Calculated properties

NaAu$_2$Ni$_2$P$_4$ (space group P$\bar{3}$m1, #164)
functional: PBEsol
calculated E$_{gap}$: 0.0 eV

Cs$_2$FCl (space group R$\bar{3}$m, #166), -1.2% biaxial strain in the (0001) plane
functional: SevenNet-0 (machine-learned potential)
volume: 35 Å³ per atom

MoVSn2S8 (space group C2/m)
functional: MACE-MPA-0 (machine-learned potential)
bulk elastic modulus: 37 GPa

SnSi3O8 (space group P2/m), +1.5% uniaxial strain along [001]
functional: HSE06@PBE
calculated direct band gap: 4.910 eV